Simulation summary

Q: What does RPBE//r2SCAN+rVV10 give for a neutral Ge atom on Si's site in H-terminated 3C-SiC(001)-(2×1) (1.52 nm² cell) (remark: r2SCAN+rVV10 missed its lab check)?
A: The segregation energy from layer 9 to the surface layer, negative if favorable is -0.60 eV, the segregation energy to the 3rd atomic layer from the 9th, between the dimer rows (negative = energetically favored) is -0.01 eV and the segregation energy from layer 9 to layer 3 (beneath a dimer row), negative if favorable is 0.01 eV.

Q: What does r2SCAN molecular dynamics give for the recoil ejection of SiCl2 from the surface of NH2/NH-terminated a-Si3N4, reconstructed, then dosed with HCl at 6.9 nm⁻² (kick along the outward normal to the group SiCl2 as a whole, which has 2 Si-N bonds to the surface and whose Si lies 4.09 Å below the highest atom, 1.16 nm² cell at 0 K, one trajectory after a recoil of 28.07 eV, the departing fragment being the kicked atoms with any ligands that hung on them, less any that have broken away) (remark: a learned potential made the glass)?
A: The sum of the atomic-sphere magnetic moments of the departing fragment at 7.3 fs is 0.00 Bohr magnetons, the sum of the atomic-sphere magnetic moments of the departing fragment at 14.65 fs is 0.00 Bohr magnetons, the sum of the atomic-sphere magnetic moments of the departing fragment at 22.08 fs is 0.00 Bohr magnetons, the sum of the atomic-sphere magnetic moments of the departing fragment at 31.04 fs is 0.32 Bohr magnetons, the sum of the atomic-sphere magnetic moments of the departing fragment at 40.45 fs is 0.54 Bohr magnetons and the sum of the atomic-sphere magnetic moments of the departing fragment at 50.54 fs is 0.62 Bohr magnetons.

Q: What does PBEsol ΔSCF on r2SCAN+rVV10 geometries give for a Cl atom (in Cl4Ta; bonded to Ta, and to Ga of the surface; Cl-Ta 2.40 Å, Cl-surface Ga 2.36 Å; one of 2 alike) of reacted TaCl5 (split into Cl4Ta (on Ga and O) and Cl (on Ga)) on β-Ga2O3 (010) surface without adsorbates (coverage 0.73 per nm²) (remark: its lab check passed, but had no case like this; the surface is metastable, as it has a lower form; other products may be lower)?
A: The binding energy Eb of the chlorine 2p3/2 level with respect to the vacuum level of the surface without adsorbates (calibrated to one measured line) is 205.47 eV.

Q: What does DD-PBE0 on HSE06 geometries give for the Mn–B complex (Mn_Ga–B_Ga) in hexagonal gallium nitride (charge -1, spin 5/2, about C1 symmetry, nucleus: Ga with 4 N at 1.90 to 1.96 Å, 3.24 Å from the atom with the most spin) (remark: the isotropic part lacks core polarization)?
A: The ⁶⁹Ga isotropic hyperfine coupling is 9.96 MHz and the ⁶⁹Ga anisotropic hyperfine parameter b (A∥ = a + 2b) is 0.58 MHz.